Simulation summary

Sb incorporated in place of trivalent Si (bonded to three Si) near the interface of the Si2N2O/Si(001) stack, located in Si, interface 2 at a distance of 1.0 Å / r2SCAN (remark: one site in one model; not checked against measurements) / passivation reaction energy (negative if exothermic) exchanging atoms with rhombohedral Sb and Si (Fermi level at mid-gap of Si): -0.94 eV
La- and P-codoped o-HfO2 (Pca2₁), La at 3.12% and P at 3.12% of the cation sublattice, fully relaxed, one Hf30LaPO64 special quasirandom structure (SQS), single-domain, x_1 along the long axis and x_3 along P, with P referenced to fluorite / r2SCAN (remark: not checked against measurements) / piezoelectric coefficient e33: -1.16 C/m² / piezoelectric coefficient e31: -2.01 C/m² / piezoelectric coefficient e32: -1.44 C/m² / piezoelectric coefficient e15: -0.24 C/m² / piezoelectric coefficient e24: 0.62 C/m²
SnO2(110) (rutile, clean surface), surface Sn atom (bonded to 5 O, and to F of the adsorbate; 1.5 Å below the adsorbate-free surface's top heavy atom) beside reacted MoF6 (split into F5Mo (on O and Sn) and F (on Sn)), areal coverage of 0.78 per square nanometer / r2SCAN ΔSCF on r2SCAN+rVV10 geometries (remark: its lab check passed, but had no case like this; other products may be lower; less sure, as electrons probably drifted into a level that the hole pulls down) / Sn 3d5/2 binding energy shift relative to the substrate peak: 0.66 eV / relaxation contribution to the Sn 3d5/2 chemical shift with respect to the substrate peak: 0.15 eV
InGaZnO4 (space group R3m) with 4% Ti substitution on the Zn sublattice (4.9×10²⁰ cm⁻³), non-SOC calculation, crystal with distinct Ga and Zn layers, ordered array of charge-neutral dopants, undoped lattice constants from r2SCAN / LAK on r2SCAN geometries (remark: not checked against measurements) / Fermi level relative to the conduction band minimum of the undoped host at the same electron concentration with a jellium background: 1.109 eV
O vacancy with added F near the amorphous Al2O3/amorphous SiO2 interface, at a depth of 2.1 Å in amorphous Al2O3 from interface 1 / HSE06 (remark: one site in one model; an unsure charge correction; a lower structure may be missing; not checked against measurements) / E_bind (> 0 if bound) relative to interstitial F 5.1 Å into amorphous Al2O3, EF at VBM (a-Al2O3): 1.34 eV / binding energy of F relative to interstitial F at 5.1 Å into the amorphous Al2O3, positive for bound, EF at the a-Al2O3 midgap: 1.34 eV
intermediate in the aqueous oxidation of the Si-H bond of SiH(SiH3)(OH)-H (a cluster model of silicon) by H2O2, 3 further explicit waters, etchant at 1 mol/L, multistep oxidation; at this point: adduct / B3LYP-D4/C-PCM / silicon–hydrogen separation along the bond to the leaving group: 1.492 Å
TaB2 (P6/mmm), vanadium interstitial / RPBE on r2SCAN geometries (remark: not checked against measurements; it pushes an atom of B off its site) / dissolution energy of V, referenced to bulk V: 7.33 eV
monoclinic ZrO2, La_Zr-La_Zr complex, charge -1, spin 1/2, about C1 symmetry, nucleus: Zr with 7 O at 2.07 to 2.20 Å, 2.18 Å from the atom with the most spin / HSE06 (remark: this charge is never the stable one; the isotropic part is numerically unsure by about 3 MHz; the isotropic part lacks core polarization) / ⁹¹Zr isotropic hyperfine coupling constant: 11.3 MHz
bare Rh(111), ordered monolayer of the alcohol C12H26O (R-OH → RO* + ½ H2, R = dodecyl) / rev-vdW-DF2 (remark: this kind of calculation missed its lab check) / packing density with the lowest energy per molecule among 4.02, 4.6 and 5.36: 4.02 molecules/nm²
InGaZnO4 (P2/m), Sn_In-N_O complex, cation-ordered cell, In site with 6 O neighbours (mean In–O 2.19 Å), O site with 1 Ga + 3 In neighbours (mean 2.15 Å), total moment 1 μB at q = +3 and 2 μB at q = +2, metastable configuration at q = +2 / DD-r2SCAN (remark: it has rearranged away from the named sites; one charge is never the lowest (negative U); the pair isn't bound at some charges; from an extrapolated curve; such values missed their lab check) / relaxation energy in charge state +2, from the equilibrium geometry of charge state +3: 1.21 eV
amorphous 2:1:2 indium-gallium-zinc oxide, Ga atom (bonded to 4 O; 3.82 Å from the defect) at an O vacancy (charge 0; the missing O was bonded to 1 In, 1 Ga and 1 Zn; nearest metals Ga at 1.6 Å, In at 1.6 Å, Zn at 2.0 Å, In at 3.3 Å and Zn at 3.4 Å) / r2SCAN (remark: not checked against measurements; a learned potential made the glass; with the core hole its sign may differ) / initial-state contribution to the Ga 1s binding energy shift from the average over Ga atoms in the defect-free film: 0.01 eV / initial-state chemical shift of the Ga 1s XPS binding energy from the same atom's defect-free value: 0.07 eV
NiSi (Pnma), random substitution of silicon by tin, 3.1 defects per 100 lattice sites, i.e. 6% of the Si sublattice / PBEsol / Fermi-level DOS per atom: 0.27 states/(eV atom)
ordered Ga0.5Al0.5Sb (P-4m2), C_i defect, ordered alloy, at the chemical-potential limit that minimizes the defect formation energy, μ_C = 0 eV referenced to the element / r2SCAN+rVV10 with HSE06 band edges (remark: a lower state may be missing; not checked against measurements) / formation energy in the +1 charge state with the Fermi level at the valence band maximum: 3.80 eV / formation energy in the 0 charge state with the Fermi level at the valence band maximum: 3.99 eV / formation energy in the -1 charge state with the Fermi level at the valence band maximum: 4.89 eV / formation energy in the -2 charge state with the Fermi level at the valence band maximum: 5.86 eV / energy of defect formation with the Fermi level at the gap centre: 3.99 eV
bare (0001)-oriented titanium surface, ordered monolayer of the amine C18H39N (R-NH2 → RNH2*, R = octadecyl), coverage 3.85 molecules nm⁻², 2 per surface cell / optB88-vdW on rev-vdW-DF2 geometries (remark: not checked against measurements; r2SCAN+rVV10's magnetism here may be an artefact; without spin, though the layer may be magnetic) / energy change per molecule on reaction of the gas with the uncoated surface (negative if energy is released): -3.24 eV
atomic hydrogen adsorbed on ruthenium (10-15) with hydrogen preadsorbed at 8.9 atoms/nm², cell cross-section 1.69 nm^2 / optB88-vdW//rev-vdW-DF2 (remark: the same calculation in rev-vdW-DF2 missed its lab check on clean surfaces; the clean surface's cell may differ in width) / change in adsorbate binding energy from the clean surface (positive = weakened, negative = strengthened): 0.19 eV
Ni2Al3 (P-3m1), Sn migration by the vacancy mechanism, on Al's site, paired with a vacancy of Al, rich limits set by the pure elements or spontaneous vacancies, ignoring other compounds / r2SCAN (remark: this method missed its lab check; an upper bound; diffusion in real samples may be far faster) / activation energy of diffusion with equilibrium vacancies, Ni-rich: 2.83 eV / activation energy of diffusion with equilibrium vacancies, Al-rich: 3.90 eV